formula	space group	case	functional	remark	result
Cd5 Mg1 Se1 Te5	Pm	sulfur at the tellurium position (STe) (site 1 of 5), on 1 of 10 sublattice sites	optB88-vdW	doubtful: the cell isn't fully relaxed	substitution energy -0.59 eV
Al1 Fe1 Mn1 W1	F-43m	neutral manganese-on-tungsten antisite (MnW), 32-atom cell, chemical potentials of the pure elements	r2SCAN	doubtful: the run may have ended in a false, metastable or unconverged electronic or spin state	formation energy E_f 2.86 eV
Ga2 In1 P3	P2	neutral gallium-on-phosphorus antisite (GaP) (next to 2 Ga and 2 In), 24 atoms/cell	PBEsol	-	calculated electronic gap between occupied and empty levels 0.000 eV
In4 Sc1 Y3	-	thin film exposing the (110) face, ~10 Å thick, outermost In replaced by Al	r2SCAN	-	density of electronic states g(E) within roughly 0.2 eV on either side of the Fermi level 0.634 states/eV per atom
Ti3TaAl8	Amm2	Ag substituting for Ti (site 1 of 3), 1 in 9	r2SCAN	-	density of electronic states g(E) within roughly 0.4 eV on either side of the Fermi level 0.396 states/eV per atom
Rb2CdCl2Br2	I4/mmm	-	r2SCAN	-	a 5.249 Å; c-axis lattice parameter 16.96 Å
lead dioxide (PbO2)	Pnma	palladium at the lead position (PdPb), on 1 of 8 sublattice sites	r²SCAN+SOC	doubtful: the average over energy may be far from the value at the Fermi level itself, and can even change the other way	density of electronic states g(E) within roughly 0.4 eV on either side of the Fermi level 0.256 states/eV per atom
Al3 Fe4 Si1	P4/mmm	-	MS0	-	magnetic moment per atom 0.22 μB per atom